With PBEsol on HSE06 geometries, we obtain for the complex formed by a Ga-on-Zn antisite defect and the O self-interstitial (Ga_Zn–O_i) in Ga1 In1 O4 Zn1 [#10] (Ga and Zn ordered in rows, charge 0, spin 1/2, about C1 symmetry, nucleus: Ga with 5 O at 1.81 to 2.18 Å, 1.81 Å from the atom with the most spin) (remark: this charge is never the stable one) an e²qQ/h for ⁶⁹Ga of -39.6 MHz and a spin density integrated over the atom's Voronoi cell of -0.004 electrons.

Calculations on the complex formed by a B-for-Ga substitution and a B-for-Ga substitution (B_Ga–B_Ga) in wurtzite GaN [#186] (charge +1, spin 1/2, about C1 symmetry, nucleus: Ga with 4 N at 1.91 to 2.01 Å, 2.01 Å from the atom with the most spin) with PBEsol on HSE06 geometries yield an e²qQ/h for ⁶⁹Ga of 15.6 MHz and a spin density integrated over the atom's Voronoi cell of -0.001 electrons.

With r2SCAN on HSE06 geometries, we obtain for Ga on Ti's site in rutile TiO2 [P42/mnm] (charge +1, spin 1, about Cs symmetry, nucleus: Ga with 6 O at 1.93 to 2.02 Å, part of the defect, 2.02 Å from the atom with the most spin) an e²qQ/h for ⁶⁹Ga of 5.23 MHz and a spin density integrated over the atom's Voronoi cell of -0.013 electrons.

With r2SCAN on HSE06 geometries, we obtain for a Mn-for-Ga substitution (Mn_Ga) in beta-Ga2O3 (charge 0, spin 2, on the Ga site with 6 O at a mean 2.00 Å, about C1 symmetry, nucleus: Ga with 4 O at 1.81 to 1.87 Å, 3.35 Å from the atom with the most spin) an e²qQ/h for ⁶⁹Ga of -16.7 MHz and a spin density integrated over the atom's Voronoi cell of 0.006 electrons.

Calculations on the complex formed by a C-for-Si substitution and a Ga-for-Si substitution (C_Si–Ga_Si) in α-quartz SiO2 (charge 0, spin 1/2, about C1 symmetry, nucleus: Ga with 4 O at 1.77 to 1.95 Å, part of the defect, 3.55 Å from the atom with the most spin) with r2SCAN on HSE06 geometries yield an e²qQ/h for ⁶⁹Ga of 51.8 MHz and a spin density integrated over the atom's Voronoi cell of 0.000 electrons.